First-principles data

| formula | symmetry | system | functional | result |
|---|---|---|---|---|
| tetragonal ScHS | I41md | - | DFT (r2SCAN) | formation energy -1.6 eV per atom |
| triclinic KAsP2O7 | P-1 | - | hybrid DFT (HSE06) | calculated minimum direct band gap 6.48 eV; calculated E_gap with SO coupling 6.47 eV |
| CdZn2Ge3As2P4 | I-42d | - | DFT (r2SCAN) | formation energy -0.2 eV per atom |
| Ba2MgTaO6 | Fm-3m | (110) surface | r2SCAN+rVV10 | γ_surf 1.2 J/m2 |
| AgMgF5 | P-1 | (110) surface | DFT (r2SCAN) | γ_surf 0.3 J/m2 |
| B8 magnesium telluride | - | - | DD-r2SCANH with spin-orbit coupling | smallest vertical gap relative to the band gap E_g, both from DD-r2SCANH 1.43 eV |
| tetragonal Be6GeO8 | P-42m | - | hybrid DFT (HSE06) | calculated minimum direct band gap 6.87 eV |
| monoclinic AlHF2 | C2/c | (010) face | DFT (r2SCAN) | γ_surf 0.6 J/m2 |